Calculations on Li2Si6O13 [P-1] with r2SCAN meta-GGA yield a magnetic moment of 0.0 Bohr magnetons per atom.
With r²SCAN+U, we obtain for Fe11Ti(PO4)8 [P-1] (remark: the magnetic order is undecided) a magnetic moment of 0.0 Bohr magnetons per atom.
Calculations on MnSn2O6 [P42/mnm] with r²SCAN+U yield a magnetic moment of 0.3 Bohr magnetons per atom.
With r²SCAN+rVV10, we obtain for Ca4Cd2As2Se3 [P-3m1] a magnetic moment of 0.0 Bohr magnetons per atom.
With r2SCAN meta-GGA, we obtain for Chevrel-phase Mo3Te4 a magnetic moment of 0.0 Bohr magnetons per atom.
With r²SCAN+rVV10, we obtain for Ba2OTe [P4/nmm] a magnetic moment of 0.0 Bohr magnetons per atom.
Calculations on CoMnO2 [Pna21] with r²SCAN+U yield a magnetic moment of 0.5 Bohr magnetons per atom.
Calculations on AcFeO3 [Pm-3m] with r2SCAN meta-GGA yield a magnetic moment of 0.0 Bohr magnetons per atom.
With r2SCAN meta-GGA, we obtain for LaRuSi [P4/nmm] a magnetic moment of 0.0 Bohr magnetons per atom.
Calculations on TiTaMoC3 [Cmcm] with r2SCAN meta-GGA yield a magnetic moment of 0.0 Bohr magnetons per atom.
With r²SCAN+rVV10, we obtain for CdTa2F12 [P-1] a magnetic moment of 0.0 Bohr magnetons per atom.
Calculations on PbCdBr4 [P212121] with r²SCAN+rVV10 yield a magnetic moment of 0.0 Bohr magnetons per atom.
Calculations on calcium pyroantimonate [P21] with HSE06 hybrid DFT yield a magnetic moment of 0.0 Bohr magnetons per atom.
Calculations on pyrochlore ytterbium pyrogermanate with r2SCAN meta-GGA (remark: the magnetic order is undecided) yield a magnetic moment of 0.2 Bohr magnetons per atom.
With HSE06 hybrid DFT, we obtain for vanadium pentoxide [C2/m] a magnetic moment of 0.0 Bohr magnetons per atom.
Calculations on Mg2Ni3O6 [C2/m] with HSE06 hybrid DFT (remark: the magnetic order is undecided) yield a magnetic moment of 0.0 Bohr magnetons per atom.
With r2SCAN meta-GGA, we obtain for CsCu4P2 [R-3m] a magnetic moment of 0.0 Bohr magnetons per atom.
Calculations on WPF5 [P-1] with r2SCAN meta-GGA yield a magnetic moment of 0.0 Bohr magnetons per atom.
With r²SCAN+rVV10, we obtain for thorium monotelluride [I41md] a magnetic moment of 0.0 Bohr magnetons per atom.
Calculations on orthorhombic CaTiO3 [Pnma] with HSE06 hybrid DFT yield a magnetic moment of 0.0 Bohr magnetons per atom.
With r2SCAN meta-GGA, we obtain for Zn16(O2)2(OH)15F13 [P1] a magnetic moment of 0.0 Bohr magnetons per atom.
With r2SCAN meta-GGA, we obtain for Ti2Ni4AlGe [P4/mmm] a magnetic moment of 0.0 Bohr magnetons per atom.
Calculations on gadolinium aluminate [P63/mmc] with r2SCAN meta-GGA yield a magnetic moment of 0.0 Bohr magnetons per atom.
Calculations on Ga2Si2O7 [P-1] with r2SCAN meta-GGA yield a magnetic moment of 0.0 Bohr magnetons per atom.
Calculations on full-Heusler Ru2VGe with r2SCAN meta-GGA (remark: the magnetic order is undecided) yield a magnetic moment of 0.2 Bohr magnetons per atom.
With r2SCAN meta-GGA, we obtain for Hf3Pd2CuInSn2 [P3m1] a magnetic moment of 0.0 Bohr magnetons per atom.
With r2SCAN meta-GGA, we obtain for SrRu2Si2 [I4/mmm] a magnetic moment of 0.0 Bohr magnetons per atom.
Calculations on BaCu [P63/mmc] with r²SCAN+rVV10 yield a magnetic moment of 0.0 Bohr magnetons per atom.
Calculations on lithium tungstate-I with r2SCAN meta-GGA yield a magnetic moment of 0.0 Bohr magnetons per atom.
With r2SCAN meta-GGA, we obtain for GdSn2NbV8O28 [P-1] (remark: the magnetic order is undecided) a magnetic moment of 0.2 Bohr magnetons per atom.
Calculations on Nd3Ac5O12 [P3m1] with r2SCAN meta-GGA (remark: 4f moments left out) yield a magnetic moment of 0.0 Bohr magnetons per atom.
With r²SCAN+rVV10, we obtain for Ba3VSe5 [Pnma] a magnetic moment of 0.0 Bohr magnetons per atom.